DFT results

Compound, Space group, Theory, Formation energy per atom [eV per atom], experimental value
Cs2RbWF6, Fm-3m, r²SCAN, -2.56, -
C2CdN2S2, P2_1/c, rVV10, 0.04, C2CdN2S2 (phase not stated): formation enthalpy = 12.43 kcal/mol (298 K)